Simulation summary

Q: What does PBEsol (partly with r2SCAN force constants) + T-matrix and Boltzmann transport give for H replacing P (H$_{P}$) in zinc-blende boron monophosphide (off-centre H configuration, q = +2, n$_{def}$ = 1 × 10^20 cm^-3, phonon–electron scattering omitted) (remark: the same calculation in r2SCAN missed its lab check on dopants that give free carriers; from a small supercell, whose images affect the defect strongly)?
A: The average inverse relaxation time for phonon-defect scattering at 1.5 THz (force-constant change ΔK only) is 0.52 ns⁻¹, the average inverse relaxation time for phonon-defect scattering at 2 THz (force-constant change ΔK only) is 1.8 ns⁻¹, the average inverse relaxation time for phonon-defect scattering at 3 THz (force-constant change ΔK only) is 80 ns⁻¹, the average inverse relaxation time for phonon-defect scattering at 4 THz (force-constant change ΔK only) is 43 ns⁻¹, the average inverse relaxation time for phonon-defect scattering at 6 THz (force-constant change ΔK only) is 240 ns⁻¹ and the average inverse relaxation time for phonon-defect scattering at 8 THz (force-constant change ΔK only) is 200 ns⁻¹.